Calculated properties

When LiCuZrS₃ in Cmcm (under biaxial strain of +1.5% in the (001) plane) is calculated with GGA-PBE, the calculated direct gap Eg,dir is 0.605 eV.
We ran GW (G₀W₀@PBEsol) on Sr₂TiSnO₆ in P4mm (under biaxial strain of +2.25% in the (001) plane) and found that its calculated direct gap Eg,dir is 5.071 eV.
When GaAlPSb in Pmm2 is calculated with HSEsol (remark: doubtful: the step to a band edge, which was taken from another method's bands, may not hold here), the calculated direct gap Eg,dir is 1.018 eV.
Measurements on GaN (P63mc) find a band gap of 3.4 eV (wurtzite, at Γ). We ran GW (G₀W₀@PBEsol) on wurtzite GaN in P6₃mc and found that its calculated direct gap Eg,dir is 2.849 eV.
When In₂GaAl₃P₃As₃ in Cm is calculated with r²SCAN, the calculated direct gap Eg,dir is 1.799 eV.
We ran HSE06@PBE on W₄S₃Se₄Te in P3m1 (pressure: 2 GPa) and found that its calculated direct gap Eg,dir is 1.238 eV.
When In₃GaSe₄ in P3m1 is calculated with DFT-LDA (remark: doubtful: the gap is so narrow that the bands may be crossed or inverted), the calculated direct gap Eg,dir is 0.139 eV.
We ran HSE06@PBE on Na₄ZnPAs in R3m and found that its calculated direct gap Eg,dir is 1.476 eV.
When Hf₂SnSiO₈ in I-4m2 (under biaxial strain of +2% in the (100) plane) is calculated with HSE06@PBE, the calculated direct gap Eg,dir is 4.743 eV.
When SnSi7 in Pm (+1.5% biaxial strain in the (100) plane, other dimensions held) is calculated with HSE03, the calculated direct gap Eg,dir is 0.503 eV.
When AgTlSe in Pnma is calculated with HSE, the calculated direct gap Eg,dir is 1.247 eV.
We ran GGA-PBE on InAl2P3 in P3m1 (at 4 GPa) and found that its calculated direct gap Eg,dir is 2.029 eV.
We ran GGA-PBEsol on Li₂CaSiO₄ in P3₁21 (-1.2% uniaxial strain parallel to [0001]) and found that its calculated direct gap Eg,dir is 5.028 eV.
When unstrained TiO2 (anatase, I41/amd) is measured, the smallest direct gap is 3.5 eV. When baddeleyite-type TiO₂ in P2₁/c (under biaxial strain of +3% in the (100) plane) is calculated with rSCAN, the calculated direct gap Eg,dir is 2.669 eV.
When unstrained SnS2 (CdI2 type, P-3m1) is measured, the smallest direct gap is 2.88 eV (single crystal, forbidden direct transitions, optical absorption). When 2H-SnS2 in P-3m1 (+1% uniaxial strain along [1-100]) is calculated with r2SCAN+D3(BJ), the calculated direct gap Eg,dir is 2.043 eV.
We ran r2SCAN0 on Sc5InN6 in Cmmm and found that its calculated direct gap Eg,dir is 2.602 eV.
When Rb2HfClI5 in I4mm (at 2 GPa) is calculated with HSE, the calculated direct gap Eg,dir is 2.697 eV.
We ran HSE06@PBE on SiGe5N8 in I-4 (-1% biaxial strain in the (001) plane) and found that its calculated direct gap Eg,dir is 3.608 eV.
We ran GGA-PBE on GeSiN2O in Cm (+1.5% uniaxial strain along [010]) and found that its calculated direct gap Eg,dir is 3.217 eV.
As measured, CaTiO3 (orthorhombic perovskite, Pnma) has a smallest direct gap of 3.5 eV (Gamma-Gamma, approximate). When CaTiO3 in P4mm is calculated with GGA-PBEsol, the calculated direct gap Eg,dir is 2.864 eV.
When NaMgAs in P4/nmm (-1.5% biaxial strain in the (001) plane) is calculated with GW (G₀W₀@PBE), the calculated direct gap Eg,dir is 1.750 eV.
When Ba₂STe in R-3m (under biaxial strain of +0.75% in the (0001) plane) is calculated with HSE06@PBE, the calculated direct gap Eg,dir is 2.728 eV.
We ran GW (G₀W₀@PBE) on YScAlN3 in P3m1 (+1.5% biaxial strain in the (0001) plane, other dimensions held) and found that its calculated direct gap Eg,dir is 2.393 eV.
We ran HSE06@PBE on InGaAlSb₃ in Cm and found that its calculated direct gap Eg,dir is 0.853 eV.